CaTiNbIr2 (I-4m2) was studied in v2-sregTM, where its N(E) within ~0.4 eV of E_F equals 0.645 states/eV per atom.
Within TM, the (10-11) surface of Mg4Pt2Ag (R-3m) (11.5 Å film) (remark: doubtful) is found to have a N(E) within ~0.2 eV of E_F of 0.371 states/eV per atom.
A (11-20)-oriented surface of Ga4NP2As (#156) (9.3 Å thin film) was studied in HSE06 (remark: doubtful: the cells may differ in a second way, such as a distortion that only some of them made, so their differences needn't come from the stated change), where its IP equals 5.4 eV.
Within PET-OMat-S (machine-learned potential), Hf5ZrFe8In2 (#12) is found to have an E_f of -0.2 eV/atom.
Within r²SCAN+SOC, Ga substituting for Zn in Ni3ZnC (Pm-3m) (1 in 8) is found to have a ΔE_sub of -0.3 eV.
Within HSEsol, a (11-20)-oriented surface of TaAlN2 (#156) (4.7 Å thin film) (remark: doubtful: it includes the strain energy of another functional's geometry) is found to have a γ_surf of 1.6 J/m².
Within HSE06, a (001)-oriented surface of BeTlBr3 (#12) (21.7 Å thin film) is found to have an average nearest-neighbour interatomic distance of 2.383 Å, a slab thickness d between the centres of the outermost atoms of 20.11 Å and a minimum distance between any two atoms of 2.129 Å.
Neutral antisite silicon on the germanium sublattice (site 2 of 2) in Ge3SiC4 (#187) (32-atom supercell) was studied in rVV10, where its computed largest energy gap near the Fermi level equals 1.490 eV and its computed E_LUMO − E_HOMO equals 1.490 eV.
Within r²SCAN+D3(BJ), Bi5SbTe8S (Cm) is found to have a computed energy band gap of 0.8 eV.
A neutral vacant molybdenum site (next to 6 N) in TiMo3C2N2 (#187) (32-atom supercell) was studied in rMS-RPBEl, where its N(E) within ~0.4 eV of E_F equals 0.630 states/eV per atom.
NbSn2PtSe8 (#10) was studied in r²SCAN+D3(BJ), where its average nearest-neighbor distance around Se (CN = 3) equals 2.642 Å.
Ti2TaSi6 (#21) was studied in r²SCAN, where its a equals 4.738 Å, its b-axis lattice constant equals 8.175 Å, its cell parameter along the c axis equals 6.559 Å, its ρ equals 5.819 g cm⁻³, its average nearest-neighbour interatomic distance equals 2.556 Å and its minimum distance between any two atoms equals 2.525 Å.
Within TASK, Ba2ZrMnO6 (Fm-3m) (remark: not the ground state; doubtful) is found to have a harmonic average of the effective mass of holes over crystal directions of 1.263 mₑ.
A neutral vacant ruthenium site in ScRuFe2C (#123) (30-atom supercell) was studied in N12, where its N(E) within ~0.4 eV of E_F equals 0.996 states/eV per atom, its spin polarization around the Fermi energy equals -43.81 %, its cell spin magnetic moment equals 14.67 μ_B and its maximum site-projected spin moment equals 1.555 μ_B.
Within PBEsol, a (100)-oriented surface of Pd2Ni (#139) (6.8 Å thin film) is found to have a γ_surf of 2.1 J/m².
Within PBEsol, substitutional gold on the vanadium site in D022 VAl3 (11.1% Au doping) is found to have a N(E) within ~0.4 eV of E_F of 0.370 states/eV per atom.
The (100) surface of In8Sn3 (C2/m) (15.3 Å film) was studied in HSE06 (remark: doubtful: it includes the strain energy of another functional's geometry), where its γ_surf equals 0.4 J/m².
Within HSE06, a neutral vacant oxygen site (next to 1 Fe and 1 Mn) in Sr2MnFeO6 (#123) (40-atom supercell, elemental reference states) (remark: doubtful: it includes the strain energy of another functional's geometry) is found to have a formation enthalpy of -0.3 eV.
Within r²SCAN, substitutional arsenic on the copper site in chalcopyrite CuAlSe2 (substituted fraction x = 1/10) is found to have an a of 5.619 Å, a cell parameter along the c axis of 11.14 Å and a relative change in volume per atom of 1.754 %.
Ta2WS5Se (#8) was studied in rVV10, where its N(E) within ~0.4 eV of E_F equals 0.577 states/eV per atom.
The (0001) surface of V3N2 (R-3c) (9.4 Å film) was studied in HSE06, where its N(E) within ~0.2 eV of E_F equals 0.446 states/eV per atom.
Within HLE16, a (11-20)-oriented surface of K3Cl2I (#164) (6.9 Å thin film) is found to have an electron affinity χ of 1.7 eV.
Within optB88-vdW, substitutional tin on the germanium site in SrAuCuGe2 (#119) (substituted fraction x = 1/10) (remark: doubtful: it includes the strain energy of another functional's geometry) is found to have a ΔE_sub of 0.2 eV.
Nb14PtSn (#65) was studied in PBEsol, where its bulk modulus B equals 188 GPa.
A (110)-oriented surface of AgCu2Al (#99) (10.9 Å thin film) was studied in GAM, where its N(E) within ~0.2 eV of E_F equals 0.352 states/eV per atom.
Substitutional tin on the gallium site in LaZrNi4Ga2 (#187) (substituted fraction x = 1/8) was studied in r²SCAN, where its ΔE_sub equals 0.4 eV.
Substitutional germanium on the tantalum site in KLi3Ta4O12 (#204) (substituted fraction x = 1/8) was studied in LDA, where its computed largest energy gap near the Fermi level equals 2.766 eV and its computed E_LUMO − E_HOMO equals 0.000 eV.
Within r²SCAN, substitutional hafnium on the zirconium site in Zr2PbO2 (#139) (25% Hf doping) is found to have a N(E) within ~0.4 eV of E_F of 0.411 states/eV per atom.
GaAl2As3 (#36) was studied in LDA (remark: doubtful: it includes the strain energy of another functional's geometry), where its E_f equals -0.4 eV/atom.
CaAuAl2 (Cmcm) was studied in TM (remark: doubtful: it includes the strain energy of another functional's geometry), where its E_f equals -0.5 eV/atom.
Within r²SCAN+D3(BJ), substitutional bromine on the selenium site (site 1 of 4) in TiZr2TaSe8 (#12) (substituted fraction x = 1/16) is found to have an a of 25.42 Å, a b-axis lattice constant of 3.674 Å, a cell parameter along the c axis of 6.374 Å, a mean distance between the dopant and its 3 nearest neighbours of 2.798 Å and a relative change in volume per atom of 1.683 %.
Within optB86b-vdW, Ti3In (#59) (remark: doubtful: it includes the strain energy of another functional's geometry) is found to have an E_f of -0.1 eV/atom.